Calculated properties

Formula; Symmetry; Case; Method; Result
MnO6SnTi2; R3; -; DFT (PBEsol); effective mass of electrons 2.33 m_e
ReS2Se2W; P3m1; at 3 GPa; PBE+D3(BJ); atomic volume 17 A^3/atom